DFT results

We ran r2SCAN+rVV10 on a near-interface Si dangling bond with three Si back-bonds at HfSiO₄/Si(001) (0.5 Å into the Si from interface 2, the lower (001) face of Si against HfSiO4, total charge 0, reaction: Si-H + HF → Si-F + H2) (remark: one path at one site in one model; not checked against measurements) and found that its forward barrier is 1.44 eV, its reverse barrier is 1.94 eV and its reaction energy (final less initial state) is -0.50 eV.
When a perovskite BaTiO₃/BaZrO₃ (001) superlattice (2 and 2 cation planes in turn, stress-free, space group Pnc2) is calculated with HSE06 on r2SCAN+rVV10 geometries (remark: not checked against measurements), the calculated band gap is 4.30 eV.
When the nucleophilic cleavage by F⁻ of the Si–N bond in the Si(NH₂)₃-NH₂ cluster model of Si3N4 in aqueous media (no added explicit waters, c(etchant) = 1 mol dm⁻³, via an associative pathway) is calculated with PBE0-D3(BJ)/SMD//B3LYP-D4 (remark: this method missed its lab check; with so few waters the separated reactants lie too high, so the etchant seems too reactive), the Gibbs energy of the reactant complex relative to the separated reactants (25 °C) is 6.1 kJ/mol, the Gibbs energy of the first transition state relative to the separated reactants (Si-F forms, 25 °C) is 37.0 kJ/mol, the Gibbs energy of the intermediate relative to the separated reactants (adduct, 25 °C) is 14.0 kJ/mol, the Gibbs energy of the second transition state relative to the separated reactants (Si-N breaks, 25 °C) is 109.2 kJ/mol and the Gibbs energy of the product complex relative to the separated reactants (25 °C) is 48.9 kJ/mol.
When interstitial P diffusion in TaN [P6̄m2] (minimum-energy state with P replacing and expelling an N atom, at the highest saddle for diffusion within the (001) plane, 3 N and 3 Ta around P) is calculated with DFT (r2SCAN), the Bader charge of P is -0.28 e and the Bader volume of P is 10.6 Å³.